Simulation summary

| crystal | system | theory | remark | thermodynamically stable charge state with the Fermi level at the Ge valence band maximum [e] | q(EF = EC), Ge [e] |
|---|---|---|---|---|---|
| an O vacancy with added H near the interface of Al2O3 on Ge(001) | 0.4 Å into the amorphous Al2O3 from interface 1, the upper (001) face of Ge against Al2O3 | HSE | one site in one model; shallow levels aren't counted; includes a wider rearrangement of the stack; its rebonding leaves an atom further out short of a bond | 1 | -1 |
| hydrogen–oxygen-vacancy complex in the vicinity of the Ge(001)–HfO2 interface | interface 1 (upper Ge(001) against HfO2) + 0.4 Å into a-HfO2 | r²SCAN | one site in one model; shallow levels aren't counted; the passivant doesn't stay bonded at the defect; includes a wider rearrangement of the stack | 3 | 1 |